Simulation summary

compound	symmetry	system	method	vacuum work function [eV]
hexagonal Nb2IrAl3	P63/mmc	(11-20)-oriented surface	GGA-PBEsol	4.00
tetragonal Hf2Ni	I4/mcm	(332)-oriented surface, spin-paired calculation	r²SCAN	3.98